* GaMg2AgSe4 [I-42m]: r²SCAN+rVV10 highest principal lattice thermal conductivity (LTC) at 300 K from an r2SCAN phonon BTE calculation 2.44 W m⁻¹ K⁻¹
* Al2Li15N2 [P3m1]: PBEsol calculated band gap E_g 0.0 eV
* LaSbS4 [Pc]: G₀W₀@r²SCAN (with r²SCAN's spin-orbit coupling added) calculated direct QP gap (G₀W₀+SOC) 1.06 eV, calculated minimum direct gap minus fundamental gap from G0W0 with spin-orbit coupling 0.58 eV
* CsSr2Bi [R-3m]: r²SCAN+rVV10 total magnetic moment per atom 0.3 μB per atom
* TiTaRe2 [R-3m], (10-11) surface: PBEsol surface formation energy 3.6 J/m2
* Pd5GaI2 [I4/mmm]: r2SCAN density 8.32 g cm⁻³, energy above the convex hull of competing phases 11 meV/atom, energy of cohesion 3.58 eV/atom, density of states at the Fermi energy 0.26 per eV per atom
* Hg5Pd3Na [P4/nmm]: r2SCAN bulk modulus B 59 GPa
* rock salt CsH [Fm-3m]: r2SCAN ε_∞ (r2SCAN) 2.86
* Mn3TcB4 [Cmc21]: phonons alone in PBEsol, with the spins held in order, at 300 K ρ_ph(300 K) 69.75 micro-ohm cm, electron mean free path due to electron-phonon scattering at 300 K 2.5 nm
* TiCoBi [F-43m]: r2SCAN density 9.77 g cm⁻³, energy above the convex hull of competing phases 1 meV/atom, energy of cohesion 4.17 eV/atom
* V3O2F13 [C2]: r²SCAN+U+rVV10 mean atomic volume 15 Å³/atom
* SnIn2ZnP4 [P-42m]: r²SCAN+rVV10 bulk modulus B 73 GPa
* perovskite MoCaO3: r2SCAN highest magnetic moment on any atom 0.86 Bohr magnetons, magnetization 0.00 T, unsigned degree of spin polarisation at E_F 0.00 %, E(lowest non-FM order) − E(FM) -90 meV per magnetic atom
* Be3Ti2Ge [P63/mmc]: r2SCAN bulk modulus B 137 GPa
* TlIn8Pb2 [I4/mmm]: linear response in PBEsol λ_ep 1.10
* Cu3H2 [R-3c]: r2SCAN total magnetic moment per atom 0.0 μB per atom